Calculated properties

| compound | symmetry | case | method | density of states within about 0.2 eV of the Fermi level [states/eV per atom] | spin polarisation near the Fermi level [%] | largest spin moment on one atom [μB] |
|---|---|---|---|---|---|---|
| tetragonal FeMnYGe2(100) surface | #119 | 7.8 Å film | MS-B86bl | 0.566 | 9.33 | 3.662 |